compound; space group; system; theory; theoretical band gap [eV]
TaGaOCl4; P1; -; hybrid DFT (HSE06); 2.72
tetragonal Ru2Co3Al5; P4/mmm, No. 123; (110) slab, 8.2 Å film; HSEsol; 0.00
PtIn2; I4/mcm; (101) surface, 10.6 Å film; DFT (PBEsol); 0.00
MgHg4Te5; R3m; -; hybrid DFT (HSE06); 0.28
tetragonal BaPdAlSi2; I-4m2, No. 119; (100) slab, 8.6 Å film; DFT (LDA); 0.00
Zr4AlAs; P4/mcc; -; DFT (PBEsol); 0.00
CoTi2Ge2; P4/mbm; -; DFT (LDA); 0.00
tetragonal Hf2NiZnN; P4/nmm, No. 129; (100) slab, 6.8 Å film; HSE12; 0.00
monoclinic HfTaSe2Te2; Cm, No. 8; ultrathin sheet, 1 layer; DFT (LDA); 0.00
TiVO4; Imm2; (010) surface, 7.5 Å film; DFT (r2SCAN); 0.27
orthorhombic Ti6V6MnCu2; Fmmm, No. 69; -; DFT (PBEsol); 0.00
Sc3Pt2; -; film, in (10-10) orientation,, about 12 Å thick, with Ag for the outermost Pt; DFT (LDA); 0.00